We ran HSE06 on a native O interstitial in hexagonal La₂O₃ (N↑ − N↓ equivalent to 0 μB at q = 0 and 1 μB at q = -1, higher-lying local minimum at q = -1) (remark: one charge is never the lowest (negative U); such values missed their lab check) and found that its energy released on relaxing charge state 0 from the equilibrium geometry of charge state -1 to its own is 1.02 eV, its Huang–Rhys factor for lattice relaxation after the charge-state change -1 → 0, evaluated in charge state 0 is 30, its effective vibrational energy ħΩ of the charge 0 state along the 0/-1 configuration coordinate is 28 meV and its effective vibrational energy ħΩ of the charge -1 state along the 0/-1 configuration coordinate is 26 meV.
When the reaction SiH₃N(CH₃)₂* → N(CH₃)₂* + SiH₃* on Si-terminated C54-TiSi₂(111) precovered with 17.6 Ti per nm² (surface cell area 1.36 nm²) is calculated with r²SCAN+rVV10//rev-vdW-DF2 (remark: the same calculation in rev-vdW-DF2 missed its lab check on clean surfaces' barriers; the program warned about an electronic state), the energy of the activated complex relative to the reactant in the gas phase is -2.62 eV.
We ran r2SCAN on layered hexagonal ZnO alloyed with Li and Y (8.33% and 8.33% of the cation sublattice, respectively), flat layers imposed (fully relaxed, single Zn₄₀Li₄Y₄O₄₈ SQS) (remark: the same calculation in HSE06 missed its lab check) and found that its computed energy band gap (counting any defect levels) is 1.48 eV.
We ran TASK on an O vacancy with 2 H atoms added near the interface between orthorhombic Hf₀.₅Zr₀.₅O₂(100) and amorphous SiO₂ (depth in a-SiO₂ = 1.9 Å, relative to interface 1) (remark: one site in one model; shallow levels aren't counted; the passivant doesn't stay bonded at the defect; the defect moves or rebonds away from this site) and found that its stable charge q for EF at the VBM of orthorhombic Hf₀.₅Zr₀.₅O₂ is 4 e and its stable charge state with the Fermi level at the CBM of orthorhombic Hf₀.₅Zr₀.₅O₂ is -2 e.
When an O atom (bonded to 2 In and 2 Zn; 3.59 Å from the defect) at an O vacancy with one H 3.0 Å away (charge -1; as H on metal; the missing O was bonded to 1 In, 1 Ga and 1 Zn; the metals nearest to the vacant site are Zn at 1.6 Å, In at 2.0 Å, Ga at 2.5 Å, Zn at 3.1 Å and Zn at 3.5 Å) in amorphous InGaZnO₄ generated with a cooling rate of 270 K/ps is calculated with r2SCAN (remark: not checked against measurements; a learned potential made the glass; it may ionize in a larger cell; metals trap two of the electrons, and in HSE06 such forms are almost never as stable as charge +1; includes a lasting rearrangement of the glass; without the cell's charged background, about 0.2 eV higher per unit of positive charge; with the core hole its sign may differ), the initial-state chemical shift of the O 1s binding energy from its mean in the defect-free film is -0.08 eV and the O 1s BE shift (initial state only, same atom, defective minus pristine) is -0.01 eV.
When the band of the O-H stretch of weakly hydrogen-bonded OH bonded to Si (one mode per cell) at the reacting site before the step O-SiMe3* + ZnEt2 → O-ZnEt* + SiMe3Et (earlier: SiMe3(NMe2) binds at O-H and loses NMe2 as HNMe2) on α-cristobalite SiO₂(101) surface with 4.9 single silanol groups per nm² (cell area 1.6 nm²) is calculated with PBEsol (remark: such values missed their lab check in r2SCAN+rVV10), the ν̃_harm is 3601 1/cm.
We ran HSE06-D3(BJ)//r²SCAN+rVV10 on the etch step (*N)2(*NH)SiCl + HCl(g) → (*N)(*NH)SiCl2 + *NH (HCl breaking the Si-N back bond (to *N)) on β-Si3N4(0001) with 6.0 Cl and 6.0 NH per nm² (1.50 nm² cell) (remark: one edge is a state of the slab's back) and found that its computed E_gap (thin slab, incl. surface states, before reaction) is 4.97 eV, its slab HOMO energy vs. vacuum before the reaction step is -7.06 eV and its E_LUMO (slab, before reaction, vs. vacuum) is -2.09 eV.
When a C atom (in C9H23HfN3; bonded to 2 H, N and C; one of 2 alike) of the adsorbed product of the step O-Hf(NEtMe)3* + O → O-Hf(NEtMe)2(NMeCHMe)* + OH (earlier: Hf(NEtMe)4 binds at O-H and loses NEtMe as HNEtMe) on hydroxylated monoclinic HfO2(-111), with 2.3 terminal OH and 2.3 bridging OH per nm² (coverage 0.76 per nm²) is calculated with r²SCAN ΔSCF on r²SCAN+rVV10 geometries (remark: its lab check passed, but had no case like this; the product may have lower forms), the C 1s core-level binding energy (CLBE, from the surface's pre-adsorption vacuum level, aligned to one measured peak) is 290.37 eV.
We ran transition-state theory with Eckart tunneling on ωB97M-V//ωB97X-D3(BJ) on the gas-phase reaction HfCp2Cl2 + cyclo[OSiH2OSiH2] → Hf(OSiH2OSiH2(cyclo[CHCHCHCHCH]))CpCl2 (second reactant: a molecular model of a siloxane ring of two Si; surface modeled: silica) (remark: not checked against measurements) and found that its decadic logarithm of the reaction rate constant in cm³ per molecule per second at 100 °C in the high-pressure limit is -24.1, its decadic logarithm of the reaction rate constant in cm³ per molecule per second at 200 °C in the high-pressure limit is -22.2, its decadic logarithm of the reaction rate constant in cm³ per molecule per second at 300 °C in the high-pressure limit is -21.0 and its decadic logarithm of the reaction rate constant in cm³ per molecule per second at 400 °C in the high-pressure limit is -20.0.
When an ordered monolayer of the phosphonic acid C11H25O4P (R-PO(OH)2 → RPO3H* + ½ H2, R = 11-hydroxyundecyl) on clean Au(111) (surface density 4.58 molecules per nm², 1 in each cell) is calculated with rev-vdW-DF2 (remark: not checked against measurements; without the herringbone reconstruction), the energy change per molecule on reaction of the gas with the uncoated surface (negative if energy is released) is -1.39 eV, the SAM formation energy per area vs the unfunctionalized surface and gas-phase precursor (favorable when negative) is -6.4 eV/nm² and the work function of the bare surface is 5.44 eV.
We ran DD-r²SCAN on Na on Al's site in wurtzite AlN (P63mc) (net spin 3 μB at charge +1 and 2 μB at charge 0) (remark: the spin is unsure; the carrier changes its orbital on the way; from an extrapolated curve; such barriers missed their lab check, and real ones can be far lower) and found that its classical hole-capture energy barrier from the crossing of the configuration-coordinate curves, initial charge 0 is 0.26 eV.
When C on O's site next to Y on Zr's site in HfZrO4 (Pc) (polar orthorhombic phase, Hf and Zr in alternate (001) planes, charge 0, spin 1/2, on the O site with 2 Hf and 1 Zr at a mean 2.11 Å, about C1 symmetry, nucleus: Y with 7 O at 2.16 to 2.99 Å and 1 C at 2.52 Å, part of the defect, 2.52 Å from the atom with the most spin) is calculated with DD-PBE0 on HSE06 geometries (remark: this charge is never the stable one; the isotropic part lacks core polarization), the isotropic part of the ⁸⁹Y hyperfine tensor is -38.7 MHz and the Y-89 axial HFCC b (A∥ = a_iso + 2b) is -4.50 MHz.
When the reaction O(surface) + Cl2(g) → 2 Cl(surface) + 1/2 O2(g) on bare m-ZrO₂(001) in a rearranged geometry after 1:2 exchange of oxygen for chlorine at 0.9 O sites/nm² (1.07 nm² surface cell) is calculated with rev-vdW-DF2//r²SCAN+rVV10 (remark: not checked against measurements), the mean ΔE_rxn from zero up to this coverage is -1.99 eV.
We ran r2SCAN on PdSi (Pnma) (MnP-type structure, axes b < a < c, in tension along [010], other stresses relaxed) (remark: this method missed its lab check; in r2SCAN an instability sets in before the peak) and found that its ideal tensile strength (first maximum of the true stress) is 15.2 GPa and its ideal strength to Young's modulus ratio is 0.182.
When a near-interface Ga dangling bond with three N back-bonds at SiO₂ on both polar faces of GaN (0.7 Å into the GaN from interface 1, the Ga face, (0001), of GaN against SiO2, total charge 0, reaction: Ga• + H2S → Ga-SH + H) is calculated with r2SCAN (remark: one path at one site in one model; a route with other bond changes is lower; the released atom ends up bonded, not free; more than one step, with one saddle converged; not checked against measurements), the ETS − E(DB⁰) − E(H₂S, gas) is 1.56 eV.
We ran r²SCAN+rVV10 on the reaction Si-O + NH3 → Si-NH2 + H-O of one molecule with one Si-O bond in amorphous Y2Si2O7 (at one 1.64 Å bond picked as typical, with the attacked Si bonded to 4 O, and the leaving O to 1 Si and 2 Y at angles of 121° and 128° to the bond) (remark: this method missed its lab check on reaction energies; a learned potential made the glass; other bonds change too; the search is unsure in glasses with a metal) and found that its ΔEr with respect to the isolated gas molecule and the empty glass host (exothermic if < 0) is 1.19 eV.
When the etch step *PH2 + *PH → *P + PH3(g) (PH3 forming from PH2 and a neighbouring PH; once the site has reacted with 3 HBr) on bare GaP(110) (1.25 nm² cell) is calculated with RPBE//r²SCAN+rVV10 (remark: not checked against measurements; the initial surface may have a lower form; the product's form varies between like surfaces), the reverse barrier height measured from the adsorbed product state is 0.84 eV.
When the reaction Ru(CH3C(O)CHC(CH2)O)(acac)2* → Ru(acac)2* + CH3C(O)CHC(CH2)O* on Ru(10-11) (acac: acetylacetonate) is calculated with RPBE//rev-vdW-DF2 (remark: this method puts whole depositions too far uphill; close to its periodic image, so may depend on the cell's size), the ΔE_rxn (species adsorbed separately) is -0.28 eV.
We ran LAK on r²SCAN geometries on an H atom (neighbours Zn at 1.61 Å (which has 3 O), Zn at 1.66 Å (2 O); nearest O at 2.56 and 2.63 Å) at an O vacancy holding one H (charge 0; as H on metal; the missing O was bonded to 1 In and 3 Zn; nearest metals Zn at 1.6 Å, In at 2.1 Å, Zn at 2.1 Å, Zn at 2.1 Å and Zn at 3.1 Å) in a-InZnO (In:Zn = 1:3) (remark: not checked against measurements; a learned potential made the glass; it may ionize in a larger cell; this form is never the stable one in HSE06) and found that its ¹H isotropic hyperfine parameter a is 155 MHz, its ¹H hyperfine coupling tensor principal component (smallest in magnitude) is 152 MHz, its ¹H HFCC (intermediate-magnitude principal component) is 154 MHz and its A_max(¹H) (hyperfine principal value of largest magnitude) is 158 MHz.
We ran RPBE on rescaled r²SCAN geometries on a suspended 0.47 nm diameter [100]-oriented nanowire of Al1 Cu3 (No. 59) (6-atom periodic unit of composition Al₂Cu₄, a shorter than b) and found that its Fermi-level DOS per atom is 0.461 states/(eV atom).
When a Ge•(Si₂Ge) dangling bond near the relaxed Si₀.₅Ge₀.₅(001)/SiO₂ boundary (0.5 Å into the Si0.5Ge0.5 from interface 2, total charge +1, reaction: Ge-H + H on an anion → bare Ge + H2) is calculated with r²SCAN + transition-state theory with a kT/h prefactor (remark: one path at one site in one model; the same calculation in HSE06 missed its lab check), the order of magnitude, log10(k/s⁻¹), of the forward rate with zero-point vibrational energy correction at 125 °C is 9.9, the order of magnitude, log10(k/s⁻¹), of the forward rate with zero-point vibrational energy correction at 400 °C is 11.4, the log10(k_reverse [s⁻¹]) at 125 °C, incl. ZPE is 8.6 and the log10(k_reverse [s⁻¹]) at 400 °C, incl. ZPE is 10.6.
We ran HSE06 on r²SCAN geometries on a Zn atom (bonded to 3 O and 1 H; to 4 O without the defect; 1.76 Å from the defect) at an O vacancy holding two H (charge 0; as two H on metals; the missing O was bonded to 1 Ga and 3 Zn; nearest metals Zn at 2.0 Å, Ga at 2.2 Å, Zn at 2.3 Å, Zn at 2.3 Å and Ga at 3.3 Å) in a-GaZnO (Ga:Zn = 1:2) (remark: such values missed their lab check; a learned potential made the glass; the sign means little, as η is near 1) and found that its nuclear quadrupole coupling constant C_Q of ⁶⁷Zn is -32.2 MHz.
We ran optB86b-vdW on r²SCAN geometries on Os on Mo's site in Mo2N (I41/amd) (remark: not checked against measurements; the host's order may not be its lowest; the perfect host can distort, which makes this less sure; may not be converged with the cell's size) and found that its solution energy of Os relative to bulk Os and bulk Mo is 1.31 eV.
When Ge at the Ru(0001)/TiN(111) coincidence interface with N-terminated TiN (interfacial solute density of one atom per 1.01 nm², 16:13 surface cells in coincidence at 13.9°, TiN side strained by 0.3% and 0.3%) is calculated with r2SCAN (remark: this method missed its lab check; an idealized interface, with no sites tried inside the TiN), the Rice-Wang strengthening energy per solute atom (positive = strengthening, negative = embrittling), solute remaining on the Ru surface is -1.32 eV and the change in work of separation per unit area (solute on the Ru fracture surface) is -0.21 J/m².
We ran r2SCAN on a pair made of O on the C site and Ti on the Si site in 4H-SiC (No. 186) (lowest formation energy configuration for each q) (remark: not checked against measurements) and found that its defect relaxation volume in charge state +1 at EF = E_VBM is 3.9 Å³, its relaxation volume in charge state +1 with the Fermi level at the conduction band minimum is 4.2 Å³, its dΔE_f/dε for (001) in-plane biaxial strain (positive in tension), q = +1, εF = 0 at the VBM is -213 meV/%, its dE_f/dε for uniaxial stress ∥ [100] (ε > 0 in tension, q = +1, EF = E_VBM, min. over orientations) is -99 meV/% and its strain coefficient of the formation energy (tension positive) for uniaxial loading along [100] with free lateral relaxation, most positive over orientations, charge +1, Fermi level at EV is -58 meV/%.
When dissociation of adsorbed SiF₃I into SiF₂I* and F* on Si-terminated Mo₅Si₃(110) is calculated with harmonic transition-state theory on RPBE//rev-vdW-DF2 (remark: the saddle is mainly another motion than the bond's breaking), the log10 of the site-normalized backward rate constant in s⁻¹ at unit coverages, 300 °C is -1.4 and the log10 of the probability of reaction per surface impingement from the gas at 300 °C is -17.9.
We ran DD-r²SCAN + one-dimensional multiphonon theory with HSE06 coupling on Ti on Al's site in zinc-blende AlAs (F-43m) (net spin 1 μB at charge 0 and 2 μB at charge -1) (remark: other routes probably dominate; such values missed their lab check badly, and real capture can be far faster) and found that its electron-capture cross section of the 0 charge state at room temperature, direct multiphonon process is 1.5e-24 cm².
We ran HSE06 on Os on the Zn site in O1 Zn1 (charge +1, spin 3/2, about Cs symmetry, nucleus: Zn with 4 O at 1.95 Å, 3.47 Å from the atom with the most spin, mean of 2 alike) (remark: the ground state is unsure; the isotropic part lacks core polarization) and found that its principal component of A(⁶⁷Zn) with the smallest absolute value is 5.09 MHz, its intermediate-magnitude principal value of the ⁶⁷Zn hyperfine tensor is 5.32 MHz and its principal component of A(⁶⁷Zn) with the largest absolute value is 6.68 MHz.
When the band of the torsion of CH3 bonded to N (mixed with the skeletal bend at Hf bonded to C and three N; Hf-N stretch of N bonded to two C and Hf; the lower in wavenumber of 2 such; one mode per cell) at the reacting site after the step C-H* + Hf(NMe2)4 → C-Hf(NMe2)3* + HNMe2 on diamond(111) with 1 ML of H (one on each surface C atom) (cell area 0.9 nm²) is calculated with r²SCAN+rVV10 (remark: the product may have lower forms; less sure, as it couples to atoms that were held), the ν̃_harm is 301 1/cm.
We ran PBEsol on HSE06 geometries on Os on the Ti site in rutile (TiO₂) (charge +1, spin 3/2, about D2h symmetry, nucleus: O with 3 Ti at 1.89 to 2.01 Å, 4.61 Å from the atom with the most spin, mean of 4 alike) (remark: the sign means little, as η is near 1) and found that its ¹⁷O CQ is 1.04 MHz.
When a pair made of Na on the Cu site and a vacant Cu site in cuprite (Cu₂O) (charge -1, atom: O with 3 Cu at 1.82 to 1.83 Å and 1 Na at 2.26 Å, 1.7 Å from the defect) is calculated with r2SCAN, the net Bader charge on O in the ground state is -1.11 e and the O Bader charge variation ΔQ with respect to the perfect lattice is -0.01 e.
We ran DD-r²SCAN on a pair made of Ta on the Sn site and Zn on the Sn site in rutile SnO₂ (lowest formation energy configuration for each q) (remark: the supercell may bias an open shell's anisotropy; not checked against measurements) and found that its dΔE_f/dε for (001) in-plane biaxial strain (positive in tension), q = +1, εF = 0 at the VBM is -30 meV/%, its dE_f/dε for uniaxial stress ∥ [100] (ε > 0 in tension, q = +1, EF = E_VBM, min. over orientations) is -11 meV/% and its strain coefficient of the formation energy (tension positive) for uniaxial loading along [100] with free lateral relaxation, most positive over orientations, charge +1, Fermi level at EV is -1 meV/%.